Simulation summary

[HSE06] cubic Y2O3 (Ia-3), Bi_{Y} center, on the Y site with 6 O neighbours at a mean 2.28 Å, net spin 0 μB at charge -2 and 1 μB at charge -3, in a metastable form at charge -3 (remark: one charge is never the lowest (negative U); one charge would lose its carrier to a band; the host also self-traps holes; such energies were too low in their lab check): vertical emission energy if radiative (hole capture at charge -3) = 4.17 eV
[HSE06] diamond cubic Si (Fd-3m), Cd_{Si} center, net spin 1 μB at charge -1 and 0 μB at charge -2 (remark: such energies were too low in their lab check): vertical emission energy if radiative (electron capture at charge -1) = 0.19 eV, vertical photoionization energy (electron release from charge -2) = 0.45 eV, vertical emission energy if radiative (hole capture at charge -2) = 0.69 eV, vertical photoionization energy (hole release from charge -1) = 0.95 eV
[HSE06] monoclinic ZrO2 (P21/c), Pd on Zr's site, net spin 1 μB at charge -3 and 0 μB at charge -4 (remark: it has rearranged away from the named sites; a lower electronic state was found; the host also self-traps holes; such energies were too low in their lab check): vertical emission energy if radiative (hole capture at charge -4) = 2.74 eV
[DD-r2SCAN] rutile (TiO2), Ir_{Ti} center, net spin 2 μB at charge +1 and 1 μB at charge 0 (remark: depends on the cell's size; the host also self-traps holes; such values missed their lab check): vertical emission energy if radiative (hole capture at charge 0) = 0.90 eV, vertical photoionization energy (hole release from charge +1) = 2.29 eV
[HSE06] wurtzite AlN, Ge_{Al}–Vac_{N} pair, net spin 1 μB at charge -1 and 0 μB at charge -2, in a metastable form at charge -1 (remark: one charge is never the lowest (negative U); such energies were too low in their lab check): vertical emission energy if radiative (electron capture at charge -1) = 0.43 eV, vertical photoionization energy (electron release from charge -2) = 2.35 eV, vertical emission energy if radiative (hole capture at charge -2) = 3.25 eV, vertical photoionization energy (hole release from charge -1) = 5.16 eV
[HSE06] bixbyite In2O3 (Ia-3), Hf_{In}–Vac_{O} pair, on the In site with 6 O neighbours at a mean 2.19 Å, net spin 0 μB at charge +3 and 1 μB at charge +2 (remark: the pair isn't bound at some charges; the host also self-traps holes; such energies were too low in their lab check): vertical emission energy if radiative (hole capture at charge +2) = 1.64 eV
[HSE06] monoclinic HfO2 (P21/c), W_{i} center, net spin 1 μB at charge +5 and 0 μB at charge +4 (remark: the spin is unsure; an unsure charge correction; the host also self-traps holes; such energies were too low in their lab check): vertical emission energy if radiative (hole capture at charge +4) = 1.02 eV, vertical photoionization energy (hole release from charge +5) = 2.70 eV
[HISS] beta-Ga2O3 (C2/m), C_{O}–H_{i} pair, on the O site with 3 Ga neighbours at a mean 1.91 Å, net spin 0 μB at charge +3 and 1 μB at charge +2, in a metastable form at charge +3 (remark: it has rearranged away from the named sites; one charge is never the lowest (negative U); such values missed their lab check): vertical emission energy if radiative (electron capture at charge +3) = 1.23 eV, vertical photoionization energy (electron release from charge +2) = 4.59 eV
[DD-r2SCAN] zinc-blende InP, Cu_{In} center, net spin 1 μB at charge -1 and 0 μB at charge -2 (remark: such values missed their lab check): vertical emission energy if radiative (electron capture at charge -1) = 0.61 eV, vertical photoionization energy (electron release from charge -2) = 0.85 eV, vertical emission energy if radiative (hole capture at charge -2) = 0.63 eV, vertical photoionization energy (hole release from charge -1) = 0.87 eV
[HSE06] zincite (ZnO), Bi_{Zn} center, net spin 1 μB at charge +2 and 0 μB at charge +1 (remark: such energies were too low in their lab check): vertical emission energy if radiative (electron capture at charge +2) = 1.42 eV, vertical photoionization energy (hole release from charge +2) = 1.12 eV
[r2SCAN] alpha-Al2O3, Te_{O} center, net spin 1 μB at charge +1 and 0 μB at charge 0 (remark: such energies were too low in their lab check): vertical emission energy if radiative (electron capture at charge +1) = 2.81 eV, vertical photoionization energy (electron release from charge 0) = 5.39 eV, vertical emission energy if radiative (hole capture at charge 0) = 1.76 eV, vertical photoionization energy (hole release from charge +1) = 4.34 eV
[DD-r2SCAN] cubic ZnTe, Sn_{Zn} center, net spin 0 μB at charge +2 and 1 μB at charge +1 (remark: such values missed their lab check): vertical emission energy if radiative (electron capture at charge +2) = 1.37 eV, vertical photoionization energy (electron release from charge +1) = 2.04 eV, vertical emission energy if radiative (hole capture at charge +1) = 0.45 eV, vertical photoionization energy (hole release from charge +2) = 1.12 eV
[HSE06] hexagonal La2O3 (P-3m1), C on La's site, net spin 3 μB at charge +4 and 2 μB at charge +3, in a metastable form at charge +3 (remark: it has rearranged away from the named sites; the same atoms are lower as another defect; the spin is unsure; such energies were too low in their lab check): vertical emission energy if radiative (electron capture at charge +4) = 3.71 eV
[HSE06] α-quartz SiO2 (P3221), B_{Si}–P_{Si} pair, net spin 1 μB at charge +1 and 0 μB at charge 0, in a metastable form at charge 0 (remark: such energies were too low in their lab check): vertical emission energy if radiative (electron capture at charge +1) = 5.51 eV, vertical photoionization energy (hole release from charge +1) = 2.31 eV
[HSE06] ZnGaInO4 (P2/m), W_{In}–O_{i} pair, with its cations ordered, on the In site with 6 O neighbours at a mean 2.19 Å, net spin 1 μB at charge +2 and 0 μB at charge +1, in a metastable form at charge +2 (remark: one charge is never the lowest (negative U); such energies were too low in their lab check): vertical emission energy if radiative (electron capture at charge +2) = 0.80 eV, vertical photoionization energy (hole release from charge +2) = 2.22 eV
[HSE06] cubic AlAs, Al_{As} center, net spin 2 μB at charge 0 and 1 μB at charge -1 (remark: such energies were too low in their lab check): vertical emission energy if radiative (electron capture at charge 0) = 0.64 eV, vertical photoionization energy (electron release from charge -1) = 1.24 eV, vertical emission energy if radiative (hole capture at charge -1) = 0.84 eV, vertical photoionization energy (hole release from charge 0) = 1.44 eV
[HSE06] zinc-blende SiGe (F-43m), Au_{Si} center, an ordered alloy, net spin 1 μB at charge 0 and 0 μB at charge -1 (remark: the spin is unsure; such energies were too low in their lab check): vertical emission energy if radiative (electron capture at charge 0) = 0.51 eV, vertical photoionization energy (electron release from charge -1) = 0.73 eV, vertical emission energy if radiative (hole capture at charge -1) = 0.36 eV, vertical photoionization energy (hole release from charge 0) = 0.58 eV
[DD-r2SCAN] tetragonal SrTiO3 (I4/mcm), Cu on Ti's site, net spin 2 μB at charge -1 and 1 μB at charge -2 (remark: depends on the cell's size; may include a distortion of the host itself; such values missed their lab check): vertical emission energy if radiative (electron capture at charge -1) = 1.12 eV, vertical photoionization energy (electron release from charge -2) = 3.09 eV, vertical emission energy if radiative (hole capture at charge -2) = 0.66 eV, vertical photoionization energy (hole release from charge -1) = 2.63 eV
[DD-r2SCAN] wurtzite GaN, S_{N}–Vac_{N} pair, net spin 1 μB at charge +1 and 0 μB at charge 0 (remark: such values missed their lab check): vertical emission energy if radiative (electron capture at charge +1) = 0.17 eV, vertical photoionization energy (electron release from charge 0) = 1.64 eV, vertical emission energy if radiative (hole capture at charge 0) = 2.05 eV, vertical photoionization energy (hole release from charge +1) = 3.52 eV
[DD-r2SCAN] zinc-blende ZnS, S_{Zn} center, net spin 0 μB at charge +2 and 1 μB at charge +1 (remark: the spin is unsure; a lower electronic state was found; such values missed their lab check): vertical emission energy if radiative (electron capture at charge +2) = 2.27 eV, vertical photoionization energy (hole release from charge +2) = 1.66 eV
[r2SCAN] rutile GeO2 (P42/mnm), Hg_{Ge} center, net spin 2 μB at charge 0 and 1 μB at charge -1 (remark: such energies were too low in their lab check): vertical emission energy if radiative (electron capture at charge 0) = 0.70 eV, vertical photoionization energy (electron release from charge -1) = 2.20 eV, vertical emission energy if radiative (hole capture at charge -1) = 0.30 eV, vertical photoionization energy (hole release from charge 0) = 1.80 eV
[HSE06] β-Si3N4 (P63/m), P_{Si}–P_{Si} pair, net spin 0 μB at charge +2 and 1 μB at charge +1 (remark: one charge is never the lowest (negative U); the pair isn't bound at some charges; such energies were too low in their lab check): vertical emission energy if radiative (electron capture at charge +2) = 1.14 eV, vertical photoionization energy (electron release from charge +1) = 4.31 eV, vertical emission energy if radiative (hole capture at charge +1) = 1.45 eV, vertical photoionization energy (hole release from charge +2) = 4.62 eV
[DD-r2SCAN] 3C-SiC (F-43m), vanadium (V, which isn't a vacancy) on Si's site, net spin 0 μB at charge +1 and 1 μB at charge 0 (remark: such values missed their lab check): vertical emission energy if radiative (electron capture at charge +1) = 0.94 eV, vertical photoionization energy (electron release from charge 0) = 1.65 eV, vertical emission energy if radiative (hole capture at charge 0) = 0.95 eV, vertical photoionization energy (hole release from charge +1) = 1.66 eV
[r2SCAN] diamond (C), Cd_{C} center, net spin 2 μB at charge 0 and 1 μB at charge -1 (remark: such energies were too low in their lab check): vertical emission energy if radiative (electron capture at charge 0) = 2.14 eV, vertical photoionization energy (electron release from charge -1) = 2.31 eV, vertical emission energy if radiative (hole capture at charge -1) = 2.05 eV, vertical photoionization energy (hole release from charge 0) = 2.22 eV
[DD-r2SCAN] ZrHfO4 (Pc), C_{O} center, on the O site with 1 Hf + 2 Zr neighbours at a mean 2.11 Å, net spin 1 μB at charge +1 and 0 μB at charge 0, in a metastable form at charge +1 (remark: one charge is never the lowest (negative U); such values missed their lab check): vertical emission energy if radiative (electron capture at charge +1) = 1.82 eV, vertical photoionization energy (electron release from charge 0) = 4.04 eV